First-principles data

optPBE-vdW gives Ni₂AuIn (P4/mmm) (lattice parameters set to Pd₂AuIn values) (remark: without LO-TO splitting) a highest-frequency Γ mode without LO–TO splitting of 134 cm-1.
r2SCAN+D4 gives LuSeH (P6̄m2) a heat of formation of -1.60 eV per atom.
r2SCAN predicts that Ga₃P₂As (I4̄m2) ((001)-plane biaxial strain: -1%) has a lowest optical-branch frequency at the BZ center (negative for an imaginary mode) of 87.92 cm-1.
HSE06 predicts that RbAgSnCl₆ (P312) (remark: without LO-TO splitting) has a highest-frequency Γ mode without LO–TO splitting of 301 cm-1.
WC gives Eu₄Sb₂O (I4/mmm) a theoretical E_gap of 0.00 eV.
r2SCAN+rVV10 predicts that CoInSi (P21/m) (+3% biaxial strain in the (010) plane) has a density of states within about 0.2 eV of the Fermi energy of 0.511 states/eV per atom, a strain-induced change in total energy of 17.73 meV per atom and a ⟨σ∥⟩ (tension positive) of 5.811 GPa.
SOGGA predicts that Na₂RbPS₄ (I4̄2m) (remark: without LO-TO splitting) has a highest-frequency Γ mode without LO–TO splitting of 537 cm-1.
LDA predicts that K₂CdF₆ (Fm3̄m) (lattice parameters set to Rb₂CdF₆ values) (remark: without LO-TO splitting) has a highest-frequency Γ mode without LO–TO splitting of 476 cm-1.
r2SCAN+D3(BJ) gives Sr₂Ca₄Te₅Se (C2/m) (remark: doubtful: it includes the strain energy of another functional's geometry) a heat of formation of -2.03 eV per atom.
r2SCAN gives tin carbide (SnC) (P3m1) ((0001) in-plane biaxial strain of +2.4%, no out-of-plane cell relaxation) a lowest optical-branch frequency at the BZ center (negative for an imaginary mode) of 37.88 cm-1.
r2SCAN predicts that In₂SeI₄ (I4/mmm) has an average electron effective mass of 0.44 m₀.
r2SCAN-L gives CaLuNO (Pmma) a mh* (harmonic average over directions) of 0.534 m₀.
mBEEF gives K₂NaBi (F4̄3m) a heat of formation of -0.40 eV per atom.
HSE06 predicts that SnGeO₂ (P4/nmm) (ε_[100] = -1%, uniaxial) has a theoretical E_gap of 1.24 eV.
HSEsol predicts that CaYSn2 (P4/mmm) has a bulk modulus B of 56 GPa.
SevenNet-l3i5 (machine-learned potential) predicts that HfTaNbC₃ (I4mm) has an elastic stiffness constant C44 of 130.4 GPa, a νH of 0.254, a longitudinal wave velocity of the polycrystalline aggregate of 6.581 km s⁻¹, a transverse sound velocity vt of the polycrystalline aggregate of 3.779 km s⁻¹ and a Debye temperature from elastic wave velocities of 549.5 K.